Computed values

* [ZnBr2(H2O)2](aq), tetrahedral, singlet: ωB97M-V/SMD//B3LYP-D4 with no outer waters intrinsic atomic orbital charge on Zn 1.43 e, mean intrinsic atomic orbital charge per Br ligand -0.78 e, mean intrinsic atomic orbital charge per water ligand 0.07 e, intrinsic atomic orbital charge on the most positive H 0.442 e